First-principles data

Calculations on delafossite AgLuO$_2$ (space group R$\bar{3}$m, #166) (temperature: 100) with r2SCAN meta-GGA yield a phonon thermal conductivity along the c axis at 100 K from r2SCAN Boltzmann transport calculations of 74.50 W/(m K).
With r2SCAN+rVV10, we obtain for bismite (Bi$_2$O$_3$) (temperature: 100, grain: 2) a phonon thermal conductivity along the c axis at 100 K from r2SCAN Boltzmann transport calculations of 6.59 W/(m K).
Calculations on the magnesium tungsten oxide Mg$_3$WO$_6$ (space group R$\bar{3}$, #148) (temperature: 100) with r2SCAN meta-GGA yield a phonon thermal conductivity along the c axis at 100 K from r2SCAN Boltzmann transport calculations of 15.63 W/(m K).
With r2SCAN+rVV10, we obtain for the silver beryllium tin selenide Ag$_2$BeSnSe$_4$ (space group I$\bar{4}$, #82) (temperature: 100, grain: 2) a phonon thermal conductivity along the c axis at 100 K from r2SCAN Boltzmann transport calculations of 2.28 W/(m K).
Calculations on BaNb$_2$O$_{11}$As$_2$ (space group R$\bar{3}$c, #167) (temperature: 100) with r2SCAN meta-GGA yield a phonon thermal conductivity along the c axis at 100 K from r2SCAN Boltzmann transport calculations of 2.01 W/(m K).